Simulation summary

r2SCAN with HSE06 band edges gives the Ti self-interstitial in Sr2TiO9P2 (space group #9) (in the growth environment that most promotes this defect) (remark: further charges may be stable) a defect formation energy at the valence band maximum (q = +1) of 0.19 eV.
r2SCAN with HSE06 band edges gives Mn at the Hf position in HfBa2O4 (space group #139) (in the growth environment that most promotes this defect) (remark: further charges may be stable) a defect formation energy at the valence band maximum (q = 0) of 0.36 eV.
r2SCAN with HSE06 band edges predicts that a N-on-O antisite in Hf3O3N2 (space group #8) (under growth conditions most conducive to the defect, on the 2a site at (0.11, 0, 0.18)) (remark: further charges may be stable) has a defect formation energy at the valence band maximum (q = 0) of 1.79 eV and a defect formation energy at the valence band maximum (q = -1) of 2.27 eV.
r2SCAN with HSE06 band edges predicts that O on F's site in ScInF4 (space group C2/c) (site 8f at 0.21 0.46 0.69, in the growth that favours it most) has a defect formation energy at the valence band maximum (q = 0) of 0.95 eV.
r2SCAN with HSE06 band edges gives interstitial F in rhombohedral YOF (space group R-3m) (in the growth that favours it most) a defect formation energy at the valence band maximum (q = +3) of -1.25 eV.
r2SCAN with HSE06 band edges gives V on Zr's site in BaZrO3 (space group R-3c) (in the growth that favours it most) a defect formation energy at the valence band maximum (q = +1) of -1.80 eV, a defect formation energy at the valence band maximum (q = 0) of 0.76 eV, a defect formation energy at the valence band maximum (q = -1) of 3.83 eV and a defect formation energy at the valence band maximum (q = -2) of 7.72 eV.
r2SCAN with HSE06 band edges predicts that a Ga-on-Sr antisite in Ga6Sr5O14 (space group #14) (4e (0.16, 0.09, 0.47), under optimal growth conditions for forming this defect) has a defect formation energy at the valence band maximum (q = +1) of -1.35 eV.
r2SCAN+rVV10 with HSE06 band edges gives Gd at the Sn position in Sn3SrS4 (space group #6) (under growth conditions most conducive to the defect, on the 1a site at (0.21, 0, 0.51)) (remark: further charges may be stable) a defect formation energy at the valence band maximum (q = +1) of 0.25 eV and a defect formation energy at the valence band maximum (q = 0) of 1.32 eV.
r2SCAN with HSE06 band edges gives Mg at the Ca position in CaP2O6 (space group #9) (under growth conditions most conducive to the defect, on the 4a site at (-0.0, 0.43, 0.51)) a defect formation energy at the valence band maximum (q = +1) of -0.51 eV.
r2SCAN with HSE06 band edges gives P on Hf's site in monoclinic HfO2 (space group P21/c) (in the growth that favours it most) a defect formation energy at the valence band maximum (q = +1) of -0.13 eV, a defect formation energy at the valence band maximum (q = 0) of 3.37 eV and a defect formation energy at the valence band maximum (q = -1) of 6.08 eV.
r2SCAN with HSE06 band edges predicts that Pb at the Bi position in Bi3TeO9B (space group #173) (in the growth environment that most promotes this defect) (remark: further charges may be stable) has a defect formation energy at the valence band maximum (q = +1) of -0.11 eV.
r2SCAN with HSE06 band edges gives Ge at the Sb position in CsSbF6 (space group #148) (in the growth environment that most promotes this defect) (remark: further charges may be stable) a defect formation energy at the valence band maximum (q = 0) of 0.29 eV.
r2SCAN+rVV10 with HSE06 band edges gives F on O's site in antiperovskite Sr3SnO (space group Pm-3m) (in the growth that favours it most) (remark: further charges may be stable) a defect formation energy at the valence band maximum (q = +1) of 0.20 eV and a defect formation energy at the valence band maximum (q = 0) of 0.36 eV.
r2SCAN+rVV10 with HSE06 band edges predicts that a F-site vacancy in NbOF3 (space group #63) (Wyckoff position 8g (0.22, 0.29, 0.25), chemical potential limit giving the lowest defect formation energy) (remark: further charges may be stable) has a defect formation energy at the valence band maximum (q = 0) of 0.36 eV.
r2SCAN with HSE06 band edges gives Ta at the Pb position in TiZrPb2O6 (space group #160) (under growth conditions most conducive to the defect, on the 3a site at (0, 0, 0)) (remark: further charges may be stable) a defect formation energy at the valence band maximum (q = +2) of -0.23 eV.
r2SCAN with HSE06 band edges predicts that Sb at the Ge position in LiGeBO4 (space group #82) (in the growth environment that most promotes this defect) (remark: further charges may be stable) has a defect formation energy at the valence band maximum (q = +1) of -1.72 eV, a defect formation energy at the valence band maximum (q = 0) of 2.26 eV and a defect formation energy at the valence band maximum (q = -1) of 6.21 eV.
r2SCAN with HSE06 band edges predicts that Al at the Ti position in Ti2In2O7 (space group #12) (in the growth environment that most promotes this defect) has a defect formation energy at the valence band maximum (q = +2) of -0.23 eV and a defect formation energy at the valence band maximum (q = 0) of 1.93 eV.
r2SCAN with HSE06 band edges predicts that the Si interstitial in bixbyite In2O3 (space group #206) (in the growth environment that most promotes this defect) (remark: further charges may be stable) has a defect formation energy at the valence band maximum (q = +4) of -6.61 eV.
r2SCAN with HSE06 band edges predicts that the O self-interstitial in α-ZnP2O6 (in the growth environment that most promotes this defect) (remark: further charges may be stable) has a defect formation energy at the valence band maximum (q = +2) of 1.48 eV.